First-principles data

r2SCAN ΔSCF on r2SCAN+rVV10 geometries run on hydroxylated monoclinic ZrO2(-111) surface (4.5 bridging OH/nm²), surface Zr atom (bonded to 6 O, and to O of the adsorbate; 1.3 Å below the adsorbate-free surface's top heavy atom) beside the adsorbed product of the step O-HfCl3* + H2O → O-HfCl2(OH)* + HCl (earlier: HfCl4 binds at O-H and loses Cl as HCl), θ = 0.75 nm⁻² (remark: its lab check passed, but had no case like this; its calibration, in a metal, may not carry over; the product may have lower forms; less sure for a transition metal in a compound) finished: zirconium 3d5/2 ionisation energy referred to the adsorbate-free surface's vacuum level after calibration against a single measured line = 186.20 eV